We ran r2SCAN on Ta substituting for Ca (10-fold site) in Ca3SiO (Imma) (1 in 18) and found that its substitution energy is 3.72 eV.
We ran optB86b-vdW on an Al_Pb center (next to 6 Te) in Pb7S2Te5 (P-1) (on 1 of 14 sublattice sites) (remark: doubtful: it includes the strain energy of another functional's geometry) and found that its substitution energy is 0.61 eV.
We ran HSE06 on a W_V center in mcbirneyite (V2Cu3O8) (on 1 of 4 sublattice sites) (remark: doubtful: it includes the strain energy of another functional's geometry) and found that its substitution energy is 1.75 eV.
When a Ge_Si center in wurtz-stannite CdCu2SiS4 (on 1 of 4 sublattice sites) is calculated with HSE06, the substitution energy is 0.99 eV.
We ran r²SCAN+rVV10+SOC on a Pb_Mo center (8-fold site) in Mo5Ge3C (P63/mcm) (on 1 of 20 sublattice sites) (remark: doubtful: it includes the strain energy of another functional's geometry) and found that its substitution energy is 4.00 eV.
We ran HSE06 on a Nb_V center in VTi3C2N2 (P4/mmm) (on 1 of 4 sublattice sites) and found that its substitution energy is -0.33 eV.
We ran r2SCAN on an Au_Cu center (site 2 of 3) in Cu7Ag (Fmmm) (on 1 of 28 sublattice sites) and found that its substitution energy is -0.16 eV.
When Sn substituting for Se (site 1 of 2) in beta-SeO2 (Pmc21) (1 in 16) is calculated with r²SCAN+D3(BJ), the substitution energy is -2.22 eV.
We ran r2SCAN on Zr substituting for Nb in Ti4NbAl11 (P4mm) (1 in 4) and found that its substitution energy is 0.11 eV.
When a Ni_Cu center (next to 3 Al, 3 Co, 1 Cu and 4 Hf) in Al2Cu3CoHf2 (P3m1) (on 1 of 12 sublattice sites) is calculated with rev-vdW-DF2 (remark: doubtful: it includes the strain energy of another functional's geometry), the substitution energy is -0.73 eV.
When a Ga_Pt center in fluorite-type Sn2Pt (on 1 of 8 sublattice sites) is calculated with r²SCAN+SOC (remark: doubtful), the substitution energy is 2.23 eV.
When Pb substituting for Si in chalcopyrite ZnSiP2 (I-42d) (1 in 8) is calculated with HSE06 (remark: doubtful: it includes the strain energy of another functional's geometry), the substitution energy is 1.77 eV.